* initially bare TiN(100), then modified (N replaced by 2 O: 2.8 per nm²), recoil ejection of TiO from the surface, kick along the outward normal to the group TiO as a whole, which has 3 Ti-N and 2 Ti-O bonds to the surface and whose Ti lies 1.64 Å below the highest atom, 0.71 nm² cell at 0 K: r2SCAN mean Bader charge on the bonded O neighbors before the kick -1.37 e